Computed values

According to DFT-HSE06, InGaP2 (Cmmm) (1 + 1 superlattice) has a mean Ga–neighbor distance (4 nearest neighbors) of 2.389 Å.
At the DFT-r2SCAN level, K2InGaS4 (P1, triclinic) (superlattice with 2/2 periodicity) shows a mean Ga–neighbor distance (4 nearest neighbors) of 2.292 Å.